With r2SCAN+rVV10, we obtain for Mn4/Cu(111) (unreacted with the surface) (remark: this method missed its lab check) an energy of the heaped or upright form less the flat-lying form of 1.05 eV.
With RPBE, we obtain for a 2-atom Al cluster on TiN(111), with a full layer of O in the places of the next N (unreacted with the surface) (remark: the same calculation in r2SCAN+rVV10 missed its lab check; an idealized termination) an energy of the heaped or upright form less the flat-lying form of 0.71 eV.
Calculations on an adsorbed tin cluster of 5 atoms on clean α-Al₂O₃(0001) (unreacted with the surface) with r2SCAN+rVV10 (remark: this method missed its lab check; the flat form isn't level) yield an energy of the heaped or upright form less the flat-lying form of 0.06 eV.
With rev-vdW-DF2, we obtain for a supported Cu2 cluster on SiO₂(101) in the α-cristobalite phase (NH₂ density 4.9 nm⁻²) (unreacted with the surface) (remark: the same calculation in r2SCAN+rVV10 missed its lab check; may include a change of the surface itself; the surface is metastable, as it has a lower form) an energy of the heaped or upright form less the flat-lying form of 0.11 eV.
Calculations on 3-atom silver cluster on an unsupported MoS₂ monolayer with one out of 16 upper-layer S atoms missing (unreacted with the surface) with PBEsol (remark: the same calculation in r2SCAN+rVV10 missed its lab check; the flat form isn't level) yield an energy of the heaped or upright form less the flat-lying form of -0.06 eV.
Calculations on Ag_6 on clean monoclinic HfO₂(1̄11) (unreacted with the surface) with HSE06+D3(BJ)//r2SCAN+rVV10 (remark: the same calculation in r2SCAN+rVV10 missed its lab check; the flat form isn't level) yield an energy of the heaped or upright form less the flat-lying form of 0.00 eV.
Calculations on Ta_2 on Si(111):CH₃, one CH₃ per outermost Si atom (unreacted with the surface) with HSE06+D3(BJ)//r2SCAN+rVV10 (remark: the same calculation in r2SCAN+rVV10 missed its lab check; may include a change of the surface itself; rests on an intact structure that is metastable against reacting with the surface; a lower structure may have been missed) yield an energy of the heaped or upright form less the flat-lying form of -0.45 eV.